First-principles data

CaMgPt (P-62m) by r2SCAN meta-GGA → permittivity at 633 nm (ε1) -11, permittivity at 633 nm (ε2) 18
CaZn2 intermetallic (P63/mmc, No. 194) by r2SCAN meta-GGA → permittivity at 633 nm (ε1) -13, permittivity at 633 nm (ε2) 17
TiCrPt6 intermetallic (P4/mmm, No. 123) by r2SCAN meta-GGA → permittivity at 633 nm (ε1) -0.89, permittivity at 633 nm (ε2) 32
RhZnIn (Cmcm) by r2SCAN meta-GGA → permittivity at 633 nm (ε1) -3.3, permittivity at 633 nm (ε2) 9.7
PdPt6Sb2 (palladium platinum antimonide) (Immm, No. 71) by r2SCAN meta-GGA → permittivity at 633 nm (ε1) -5.2, permittivity at 633 nm (ε2) 19
LaZn2Al4 intermetallic (Cmmm, No. 65) by r2SCAN meta-GGA → permittivity at 633 nm (ε1) -17, permittivity at 633 nm (ε2) 32
TaNb2W (P4/mmm) by r2SCAN meta-GGA → permittivity at 633 nm (ε1) -0.35, permittivity at 633 nm (ε2) 21
Y6GaSe5 (yttrium gallium selenide) (C2/m, No. 12) by r2SCAN meta-GGA → permittivity at 633 nm (ε1) 1.2, permittivity at 633 nm (ε2) 6.6
Y6Mg23Rh (Fm-3m) by r2SCAN meta-GGA → permittivity at 633 nm (ε1) -13, permittivity at 633 nm (ε2) 19
V3Ru4Ga intermetallic (Pmmm, No. 47) by r2SCAN meta-GGA → permittivity at 633 nm (ε1) 12, permittivity at 633 nm (ε2) 40
ScHf6Zr intermetallic (Amm2, No. 38) by r2SCAN meta-GGA → permittivity at 633 nm (ε1) 4.6, permittivity at 633 nm (ε2) 22
Ca2Ga7Ge (calcium gallium germanide) (P-4m2, No. 115) by r2SCAN meta-GGA → permittivity at 633 nm (ε1) 2.2, permittivity at 633 nm (ε2) 28
TiTa6Ru2 intermetallic (C2/m, No. 12) by r2SCAN meta-GGA → permittivity at 633 nm (ε1) 2.4, permittivity at 633 nm (ε2) 30
Ba2Ag6Zn3 intermetallic (P-62m, No. 189) by r2SCAN meta-GGA → permittivity at 633 nm (ε1) -15, permittivity at 633 nm (ε2) 20
SrRuRhGe2 (strontium ruthenium rhodium germanide) (I-4m2, No. 119) by r2SCAN meta-GGA → permittivity at 633 nm (ε1) 4.3, permittivity at 633 nm (ε2) 16
Pt4B (platinum boride) (R-3m, No. 166) by r2SCAN meta-GGA → permittivity at 633 nm (ε1) -12, permittivity at 633 nm (ε2) 15